First-principles data

[hybrid DFT (HSE06)] TiVS3 [P21/m]: density of states within about 0.2 eV of the Fermi energy = 0.327 states/eV per atom
[WC] Li2BaNb2O7 [I4/mmm], neutral Nb interstitial (Nb_i), 24-atom cell, from the pure elements (remark: doubtful: it includes the strain energy of another functional's geometry): defect formation energy = -0.01 eV
[DFT (r2SCAN)] V5B2Ge [I4/mcm], neutral O interstitial, 32-atom cell: density of states within about 0.4 eV of the Fermi energy = 0.421 states/eV per atom
[r²SCAN+SOC] Hf2InC [R3m], (11-20) surface, 9.8 Å film: workfunction = 3.40 eV